{"compound": "Pt6Ca2Si3", "space_group": "#189", "method": "r2SCAN meta-GGA", "energy of formation [eV/atom]": -0.94}
{"compound": "Al2ZnGeN4", "space_group": "#121", "method": "r2SCAN+rVV10", "energy of formation [eV/atom]": -1.03}
{"compound": "KAl3Si3O12H2", "space_group": "#9", "measured": "KAl3Si3O12H2 (C2/c): formation enthalpy -5976.7 kJ/mol (298.15 K)", "method": "r2SCAN meta-GGA", "energy of formation [eV/atom]": -2.83}
{"compound": "Ta3AlC", "space_group": "Cmcm", "method": "r2SCAN meta-GGA", "energy of formation [eV/atom]": -0.52}
{"compound": "Be3Hf2", "space_group": "#63", "method": "r2SCAN meta-GGA", "energy of formation [eV/atom]": -0.16}
{"compound": "delafossite silver gallium oxide", "space_group": "#166", "method": "r2SCAN meta-GGA", "energy of formation [eV/atom]": -1.42}
{"compound": "Cr2NaS4", "space_group": "#10", "method": "r2SCAN meta-GGA", "energy of formation [eV/atom]": -1.05}
{"compound": "Ni5In", "space_group": "P6/mmm", "method": "r2SCAN meta-GGA", "energy of formation [eV/atom]": 0.06}
{"compound": "OsTi3", "space_group": "#225", "method": "r2SCAN meta-GGA", "energy of formation [eV/atom]": -0.42}
{"compound": "ThO2", "space_group": "Fm-3m", "measured": "formation enthalpy -291.6 kcal/mol (298 K)", "method": "r2SCAN meta-GGA", "energy of formation [eV/atom]": -4.19}
{"compound": "ordered SiTe0.5Se0.5", "space_group": "#166", "method": "r2SCAN meta-GGA", "energy of formation [eV/atom]": 0.23}
{"compound": "Ni2Dy3Ge3", "space_group": "#63", "method": "r2SCAN meta-GGA", "energy of formation [eV/atom]": -0.89}
{"compound": "KReO4 (potassium perrhenate)", "space_group": "#14", "measured": "KReO4 (I41/a): formation enthalpy -1104 kJ/mol (298 K)", "method": "r2SCAN+rVV10", "energy of formation [eV/atom]": -2.02}
{"compound": "Si2Se", "space_group": "#63", "method": "r2SCANh", "energy of formation [eV/atom]": -0.22}
{"compound": "AlMgON", "space_group": "#29", "method": "r2SCAN meta-GGA", "energy of formation [eV/atom]": -2.22}
{"compound": "Li2Mn3O7", "space_group": "P-1", "method": "r2SCAN+U", "energy of formation [eV/atom]": -2.02}
{"compound": "Zr6CoBi2", "space_group": "P-62m", "method": "r2SCAN meta-GGA", "energy of formation [eV/atom]": -0.40}
{"compound": "Sc5AsSe4", "space_group": "Immm", "method": "r2SCAN meta-GGA", "energy of formation [eV/atom]": -1.79}
{"compound": "Al2Ba3Ge2", "space_group": "#71", "method": "r2SCAN meta-GGA", "energy of formation [eV/atom]": -0.59}
{"compound": "ordered Mg0.25Cd0.5Zn0.25Te", "space_group": "#82", "method": "r2SCAN+rVV10", "energy of formation [eV/atom]": -0.64}
{"compound": "MoO5P", "space_group": "#9", "method": "r2SCAN+U", "energy of formation [eV/atom]": -2.25}
{"compound": "Cd4MgSc3", "space_group": "#139", "method": "r2SCAN meta-GGA", "energy of formation [eV/atom]": -0.31}
{"compound": "TiLiKF6", "space_group": "#149", "method": "r2SCAN meta-GGA", "energy of formation [eV/atom]": -3.51}
{"compound": "γ-copper(I) bromide", "space_group": "#216", "measured": "formation enthalpy -105 kJ/mol (zincblende, 298 K)", "method": "r2SCAN+rVV10", "energy of formation [eV/atom]": -0.30}